{"formula": "wurtzite zinc telluride", "sg": "#186", "xc": "PBEsol", "remark": "doubtful", "mean electronic relative permittivity": 8.816, "long-wavelength refractive index (mean over directions)": 2.969, "measured": "ZnTe (F-43m): electronic permittivity 7.3 (optical dielectric constant); ZnTe (cubic (-43m), F-43m): refractive index 2.91 (at 700 nm)"}
{"formula": "ordered Ge₀.₅Si₀.₅O₂", "sg": "#150", "xc": "r2SCAN", "remark": "doubtful", "hole mass (harmonic mean over directions) [m_e]": 2.171}